## amorphous ternary oxide containing indium and zinc in a mole ratio of 1 to 3, O atom (bonded to 4 Zn; 2.67 Å from the defect) at interstitial H (charge -1; as a hydroxyl; nearest metals Zn at 2.4 Å, Zn at 2.7 Å, Zn at 2.7 Å, In at 2.8 Å and In at 2.9 Å)
DFT-r2SCAN results
remark: such values missed their lab check; a learned potential made the glass; it may ionize in a larger cell; metals trap two of the electrons, and in HSE06 such forms are almost never as stable as charge +1; includes a lasting rearrangement of the glass
¹⁷O quadrupole coupling C_Q (eQV_zz/h): -1.85 MHz
electric field gradient asymmetry parameter: 0.77

## acac ligand detachment from Ir(acac)3* to give Ir(acac)2* + acac* on Ir(211) with Al preadsorbed at 4.4 × 10¹⁴ atoms/cm², 1.82 nm² cell, acac: acetylacetonate
RPBE//rev-vdW-DF2 results
remark: DFT didn't follow the whole path; the clean surface's value is doubtful
transition-state destabilisation relative to the clean surface, both energies referenced to the gas (positive = less stable): -0.14 eV

## beryllium and titanium co-doped GaN, rocksalt phase, at 12.5% and 12.5% of the cation sites, respectively, stress-free, Ga36Be6Ti6N48 SQS supercell, one configuration
HSE06 on r2SCAN+rVV10 geometries results
remark: the same calculation in r2SCAN+rVV10 missed its lab check
relative energy with respect to the wurtzite phase: 720.5 meV per formula unit

## intermediate of the gas-phase reaction Ti(N(CH3)2)4 + Si(NH2)4 → Ti(N(CH3)2)3(NH2) + Si(NH2)3(N(CH3)2), singlet, with both the old and the new bonds; second reactant: a molecular model of an amino group; surface modeled: silicon nitride
ωB97M-V//ωB97X-D3(BJ) results
remark: not checked against measurements
enthalpy change from the free reactants at 298 K: -13.5 kJ/mol